{"formula": "antiperovskite Mg3NBi", "xc": "TM", "computed minimum direct band gap [eV]": 0.897}
{"formula": "CuScO2", "sg": "Pna21", "case": "constrained to the CuGaO2 lattice", "xc": "PBEsol", "remark": "without LO-TO splitting", "maximum zone-center phonon frequency (no LO-TO splitting) [cm^-1]": 624}
{"formula": "MgTiZn", "sg": "P4/nmm", "xc": "PBEsol", "remark": "without LO-TO splitting", "maximum zone-center phonon frequency (no LO-TO splitting) [cm^-1]": 267}
{"formula": "Ir2In2B", "sg": "Immm", "case": "at 1.5 GPa", "xc": "r2SCAN+SOC", "DOS within ~0.2 eV of E_F [states/eV per atom]": 0.305}
{"formula": "Au2SnInSb", "sg": "P3m1", "xc": "PET-OMat-S (machine-learned potential)", "compression modulus [GPa]": 59}
{"formula": "Mo2CGe", "sg": "R3m", "case": "constrained to the V2CGe lattice", "xc": "LDA", "DOS within ~0.2 eV of E_F [states/eV per atom]": 0.538, "average band velocity magnitude at E_F [10⁵ m/s]": 4.984}
{"formula": "BaMgGe", "sg": "P4/nmm", "xc": "r2SCAN", "DOS within ~0.4 eV of E_F [states/eV per atom]": 0.117}
{"formula": "Ni7Ge", "sg": "Fm-3m", "xc": "PBEsol+DMFT", "largest persistent d-electron local moment in the paramagnet [Bohr magnetons]": 0.284, "maximum instantaneous local moment of a d shell [Bohr magnetons]": 1.044, "quasiparticle mass enhancement": 1.949}
{"formula": "ordered Sn2Se1.5S1.5", "sg": "P2/m", "xc": "HSE06", "DOS within ~0.4 eV of E_F [states/eV per atom]": 0.363}
{"formula": "Nb2Ga3Pd3", "sg": "C222", "xc": "MACE-MPA-0 (machine-learned potential)", "remark": "doubtful: it relaxed to a cell whose proportions differ from the given one's by over 8%", "formation energy [eV/atom]": -0.34}
{"formula": "MnRhPtSn", "sg": "F-43m", "xc": "r2SCAN-L", "formation energy [eV/atom]": -0.41}
{"formula": "In2O", "sg": "P63mc", "case": "constrained to the Sc2O lattice", "xc": "r2SCAN+rVV10", "DOS within ~0.2 eV of E_F [states/eV per atom]": 0.291}
{"formula": "Rb2CdO2", "sg": "Ibam", "xc": "r2SCAN", "density ρ [g/cm3]": 4.920, "⟨d_NN⟩ [angstrom]": 2.446, "cell parameter a [angstrom]": 6.482, "unit-cell parameter b [angstrom]": 10.88, "c-axis lattice parameter [angstrom]": 6.038, "average Cd-site bond length (4 nearest neighbors) [angstrom]": 2.232}
{"formula": "Sr3Y4O9", "sg": "R3", "xc": "r2SCAN", "computed minimum direct band gap [eV]": 4.256}
{"formula": "Zr3Zn", "sg": "Pmmm", "xc": "LDA", "remark": "doubtful", "average band velocity magnitude at E_F [10⁵ m/s]": 2.853}
{"formula": "KCoO2", "sg": "P4/nmm", "case": "ε_biax = -2% in the (001) plane", "xc": "LDA+U", "remark": "not the ground state", "maximum local spin moment [Bohr magnetons]": 3.002}
{"formula": "AgAuCl4", "sg": "C2/c", "case": "ε_biax = -2% in the (001) plane", "xc": "PET-OMAD-S+D3(BJ) (machine-learned potential)", "frequency of the lowest Γ-point optical mode (negative values denote imaginary frequencies) [cm^-1]": 28.15}
{"formula": "RbNa2SbO4", "sg": "I-42m", "xc": "r2SCAN", "remark": "without LO-TO splitting", "maximum zone-center phonon frequency (no LO-TO splitting) [cm^-1]": 719}
{"formula": "C2HgN2S2", "sg": "C2/m", "case": "at a pressure of 2 GPa", "xc": "HSE06+D3", "frequency of the lowest Γ-point optical mode (negative values denote imaginary frequencies) [cm^-1]": 17.66}
{"formula": "Ti4RuPtSi4", "sg": "C2/m", "xc": "vdW-DF-cx", "volume per atom [Å^3/atom]": 14.8}
{"formula": "CoNi4Al5", "sg": "P4/mmm", "xc": "EAM (force field)", "remark": "without LO-TO splitting", "maximum zone-center phonon frequency (no LO-TO splitting) [cm^-1]": 290}
{"formula": "Ge3C5", "sg": "P1", "xc": "PBEsol", "DOS within ~0.2 eV of E_F [states/eV per atom]": 0.059, "Hill-averaged shear modulus G_H [GPa]": 77.35, "Hill-averaged Young's modulus [GPa]": 194.8, "VRH Poisson's ratio": 0.259, "speed of sound (longitudinal, polycrystalline) [km/s]": 6.899, "polycrystalline transverse sound velocity [km/s]": 3.934}
{"formula": "Sr2In3Sn", "sg": "Cm", "xc": "PET-OMAD-S (machine-learned potential)", "volume per atom [Å^3/atom]": 29.1}
{"formula": "Hf2Mn3Ga", "sg": "R-3m", "case": "+1% biaxial strain in the (0001) plane, other dimensions held", "xc": "PET-OMat-S (machine-learned potential)", "remark": "without LO-TO splitting", "maximum zone-center phonon frequency (no LO-TO splitting) [cm^-1]": 326}